Simulation summary

- Hg₃SSe₂ (space group P3m1): HISS calculated direct gap Eg,dir 0.325 eV
- ordered ScTe₀.₅Se₀.₅ (space group P-6m2): RPA@r2SCAN E − E(P63/mmc) 74.69 meV per atom
- HfTiInN (space group P-3m1): hybrid DFT (HSE06) enthalpy of formation -1.10 eV per atom
- ordered Mg₀.₅Zn₀.₅Te (space group P-31m): DFT-PBEsol volume 24.4 Å3/atom